* In2SeS (P-6m2): PBE+D3(BJ) atomic volume 27.9 Å³/atom
* scheelite zirconium orthogermanate: HSE06@PBE calculated bandgap 5.98 eV
* MgZnF4 (P-421m), -1% biaxial strain in the (001) plane: PBE out-of-plane strain normal to (001) 0.829 %
* InPN2 (P3m1): PBEsol density of states within about 0.2 eV of the Fermi energy 0.234 states/eV per atom, Fermi-surface average of vF 4.866 10⁵ m/s
* tetragonal perovskite barium metatitanate: optB88-vdW calculated direct gap Eg,dir 2.273 eV [experiment: smallest direct gap = 3.13 eV (tetragonal, single crystal, 298 K, from k^2 extrapolation, optical absorption edge)]
* L12 MnNi3 (Pm-3m): LDA magnetic moment per atom 1.10 μ_B/atom [experiment: saturation moment per atom = 1.1 μB (Cu3Au(L1_2) type, ordered, extrapolated to 0 K, highest reported value)]
* Cs2Ba2Cl3I3 (Pmmm): PBE atomic volume 53.5 Å³/atom
* 2H-LiNbS2, -2.4% uniaxial strain along [11-20]: PBEsol calculated bandgap 0.67 eV
* RuPdAl2 (P4/mmm): SevenNet-0 (machine-learned potential) atomic volume 14.0 Å³/atom
* WCo4Ni3 (P-4m2): PBE density of states within about 0.2 eV of the Fermi energy 0.892 states/eV per atom, spin polarization around the Fermi energy -70.55 %, largest atomic spin magnetic moment 1.817 μB
* MgSnO2 (P4mm), at 2 GPa: PBEsol+D3 me* 0.56 m_e
* CaIn2 (P63/mmc), +0.5% biaxial strain in the (10-10) plane: PBEsol atomic volume 26.4 Å³/atom